Simulation summary

## substitutional N at a site 2.1 Å below the Mo(110) surface, N displaced from the lattice site after relaxation
RPBE on rescaled rev-vdW-DF2 geometries results
remark: the same calculation in rev-vdW-DF2 missed its lab check on pure metals
substitutional impurity formation energy (μ_N set by gaseous NH3 minus 3/2 H2, μ_Mo by bulk solid Mo): 2.50 eV
ΔE_seg (this site minus the equivalent site at 4.4 Å depth): -0.17 eV

## S substituting for one Ti atom at a depth of 1.3 Å in Al-terminated γ-TiAl(110), (hkl) based on the 4-atom cell
r2SCAN+rVV10 on rescaled rev-vdW-DF2 geometries results
remark: the same calculation in rev-vdW-DF2 missed its lab check on pure metals; the slab may have a lower magnetic state
formation energy of substitutional S on the Ti site relative to H2S(g) − H2(g) and Ti(s): 0.06 eV
ΔE_seg (this site minus the equivalent site at 4.2 Å depth): -0.29 eV

## silver incorporated at one Si lattice site 2.5 Å beneath the Si-terminated (112) surface of MoSi2 (tetragonal)
rev-vdW-DF2 results
remark: this method missed its lab check on pure metals
formation energy of substitutional Ag on the Si site (referenced to the elemental solids): 2.78 eV
ΔE_seg (this site minus the equivalent site at 4.4 Å depth): -0.14 eV

## stepped Ir(211) with one Ir atom at a depth of 4.6 Å replaced by Cl
BEEF-vdW on rescaled rev-vdW-DF2 geometries results
remark: the same calculation in rev-vdW-DF2 missed its lab check on pure metals
ΔE for host + HCl(g) → host with Cl replacing one Ir + ½ H2(g) + Ir(s): 5.04 eV

## As substituting for one Ir atom at a depth of 0.8 Å in Si-terminated IrSi(011), As relaxes to an off-site position, axes chosen so that b < a < c
BEEF-vdW on rescaled rev-vdW-DF2 geometries results
remark: the same calculation in rev-vdW-DF2 missed its lab check on pure metals; metastable, as the impurity lies lower away from the site
substitutional impurity formation energy (μ_As set by gaseous AsH3 minus 3/2 H2, μ_Ir by bulk solid Ir): 0.37 eV

## substitutional Si at a site 5.4 Å below the Cu(100) surface
BEEF-vdW on rescaled rev-vdW-DF2 geometries results
remark: the same calculation in rev-vdW-DF2 missed its lab check on pure metals
formation energy of substitutional Si on the Cu site (referenced to the elemental solids): -0.20 eV

## Cu_Si in δ-Ni2Si(100) (Ni termination, depth 3.5 Å), lattice parameters b < a < c
BEEF-vdW on rescaled rev-vdW-DF2 geometries results
remark: the same calculation in rev-vdW-DF2 missed its lab check on pure metals; the clean slab may be magnetic
formation energy of substitutional Cu on the Si site (referenced to the elemental solids): 1.63 eV

## Nb in place of one Si atom 3.0 Å below the Co/Si-terminated CoSi(100) surface
r2SCAN+rVV10 on rescaled rev-vdW-DF2 geometries results
remark: the same calculation in rev-vdW-DF2 missed its lab check on pure metals; the slab may have a lower magnetic state; the clean slab may be magnetic
formation energy of substitutional Nb on the Si site (referenced to the elemental solids): 1.50 eV

## Sb_Ni defect 0.5 Å beneath the Ni/Si-terminated (111) surface of NiSi, lattice parameters b < a < c
r2SCAN+rVV10 on rescaled rev-vdW-DF2 geometries results
remark: the same calculation in rev-vdW-DF2 missed its lab check on pure metals; a host atom moved far off its site; metastable, as the impurity lies lower away from the site
substitution energy of Sb for Ni (Sb referenced to gas-phase SbH3 minus 3/2 H2, Ni to ferromagnetic bulk Ni): -0.45 eV

## Al in place of one Si atom in the top plane of the Si/Ti-terminated C54-TiSi2(131) surface, a < b < c setting
BEEF-vdW on rescaled rev-vdW-DF2 geometries results
remark: the same calculation in rev-vdW-DF2 missed its lab check on pure metals
formation energy of substitutional Al on the Si site (referenced to the elemental solids): 0.31 eV
ΔE_seg (this site minus the equivalent site at 4.6 Å depth): -0.09 eV

## substitutional Mo atom in the top layer of W(100)
BEEF-vdW on rescaled rev-vdW-DF2 geometries results
remark: the same calculation in rev-vdW-DF2 missed its lab check on pure metals
formation energy of substitutional Mo on the W site (referenced to the elemental solids): -0.44 eV
ΔE_seg (this site minus the equivalent site at 4.6 Å depth): -0.39 eV

## Al-terminated θ-CuAl2(001) with one Cu atom 3.5 Å below the surface replaced by Ru
BEEF-vdW on rescaled rev-vdW-DF2 geometries results
remark: the same calculation in rev-vdW-DF2 missed its lab check on pure metals
formation energy of substitutional Ru on the Cu site (referenced to the elemental solids): -1.04 eV

## Ge in place of one Si atom 1.4 Å below the Si-terminated MnP-type RhSi(011) surface, axes b < a < c
RPBE on rescaled rev-vdW-DF2 geometries results
remark: the same calculation in rev-vdW-DF2 missed its lab check on pure metals
formation energy of substitutional Ge on the Si site (referenced to the elemental solids): 0.65 eV
ΔE_seg (this site minus the equivalent site at 4.2 Å depth): -0.03 eV

## Si-on-Co antisite defect 0.7 Å under the Si-terminated (111) face of CoSi2
BEEF-vdW on rescaled rev-vdW-DF2 geometries results
remark: the same calculation in rev-vdW-DF2 missed its lab check on pure metals; the thin clean slab is slightly more stable with its upper planes slid
Si-on-Co substitutional formation energy E_form with chemical potentials from the elemental solids (Co ferromagnetic): 0.97 eV
ΔE_seg (this site minus the equivalent site at 3.8 Å depth): -0.84 eV

## Ti in place of one Mo atom 0.6 Å below the Si-terminated Mo3Si(110) surface
rev-vdW-DF2 results
remark: this method missed its lab check on pure metals
formation energy of substitutional Ti on the Mo site (referenced to the elemental solids): -1.11 eV
ΔE_seg (this site minus the equivalent site at 4.1 Å depth): -0.26 eV

## substitutional O at a site 4.6 Å below the Pt(111) surface, O displaced from the lattice site after relaxation
rev-vdW-DF2 results
remark: this method missed its lab check on pure metals
formation energy of substitutional O on the Pt site relative to H2O(g) − H2(g) and Pt(s): 3.47 eV

## P in place of one Al atom in the top plane of the Al-terminated Al3Ta(110) surface
RPBE on rescaled rev-vdW-DF2 geometries results
remark: the same calculation in rev-vdW-DF2 missed its lab check on pure metals
substitutional impurity formation energy (μ_P set by gaseous PH3 minus 3/2 H2, μ_Al by bulk solid Al): -0.09 eV
ΔE_seg (this site minus the equivalent site at 5.3 Å depth): -1.03 eV

## substitutional Ag atom in the top layer of Ru(10-10)
rev-vdW-DF2 results
remark: this method missed its lab check on pure metals
formation energy of substitutional Ag on the Ru site (referenced to the elemental solids): 0.01 eV
ΔE_seg (this site minus the equivalent site at 4.6 Å depth): -1.72 eV

## W_Al defect 4.2 Å beneath the Al/Ni-terminated (110) surface of NiAl
r2SCAN+rVV10 on rescaled rev-vdW-DF2 geometries results
remark: the same calculation in rev-vdW-DF2 missed its lab check on pure metals
formation energy of substitutional W on the Al site (referenced to the elemental solids): 2.59 eV

## substitutional Si at a site 2.2 Å below the Nb(110) surface
r2SCAN+rVV10 on rescaled rev-vdW-DF2 geometries results
remark: the same calculation in rev-vdW-DF2 missed its lab check on pure metals
formation energy of substitutional Si on the Nb site (referenced to the elemental solids): -0.92 eV
ΔE_seg (this site minus the equivalent site at 4.6 Å depth): 0.33 eV

## Si-terminated TaSi2(10-12) surface with one Si atom at 4.2 Å depth replaced by F
rev-vdW-DF2 results
remark: this method missed its lab check on pure metals
ΔE for host + HF(g) → host with F replacing one Si + ½ H2(g) + Si(s): 2.94 eV

## S in place of one Ni atom in the top plane of the ferromagnetic Ni(100) surface, S displaced from the lattice site after relaxation
rev-vdW-DF2 results
remark: this method missed its lab check on pure metals
substitutional formation energy (S from H2S(g) − H2(g), Ni to ferromagnetic solid Ni): -1.85 eV
ΔE_seg (this site minus the equivalent site at 5.2 Å depth): -2.10 eV

## Cu_W in a-W2N, averaged over sites
r²SCAN results
remark: not checked against measurements; a learned potential made the glass
ΔE_sub, reference: bulk Cu, bulk W: 0.37 eV

## P in place of one Rh atom in the top plane of the Rh(110) surface
BEEF-vdW on rescaled rev-vdW-DF2 geometries results
remark: the same calculation in rev-vdW-DF2 missed its lab check on pure metals
substitutional impurity formation energy (μ_P set by gaseous PH3 minus 3/2 H2, μ_Rh by bulk solid Rh): -2.23 eV
ΔE_seg (this site minus the equivalent site at 5.2 Å depth): -1.76 eV